formula  space group  theory  result
iron arsenide Fe3As2  P-3m1  DFT (PBEsol)  stiffness matrix element C13 140.6 GPa; stiffness matrix element C33 183.0 GPa; stiffness matrix element C44 79.08 GPa; maximum spin magnetic moment on a single atom 0.961 Bohr magnetons; Hill-averaged Poisson ratio 0.334; polycrystalline longitudinal sound velocity 5.497 km/s
KGaPH  P3m1  DFT-LDA  stiffness matrix element C13 22.82 GPa; stiffness matrix element C33 42.28 GPa; stiffness matrix element C44 27.90 GPa; Hill-averaged Poisson ratio 0.226; polycrystalline longitudinal sound velocity 5.061 km/s; polycrystalline shear wave velocity 3.012 km/s